CdMgS2 in R3m, No. 160 (+1.5% (0001) biaxial strain) was studied in PBE, where its energy relative to the unstrained cell equals 3.243 meV/atom and its mean in-plane stress, positive in tension equals 1.434 GPa.
Ga2AsSb in P3m1, No. 156 was studied in PBE, where its density equals 5.179 g/cm³, its mean distance to the nearest neighbour equals 2.553 Å, its lattice constant a equals 4.227 Å, its lattice constant c equals 6.966 Å and its mean distance from the Ga site to its 4 nearest neighbours equals 2.598 Å.
tetragonal WSi2 in I4/mmm, No. 139 (+1% [001] uniaxial strain) was studied in r2SCAN, where its density of states within about 0.2 eV of the Fermi level equals 0.072 states/eV per atom.
K5RbS6 in Amm2, No. 38 (-3% (100) biaxial strain) was studied in HSE06@PBE, where its computed smallest direct gap equals 2.693 eV.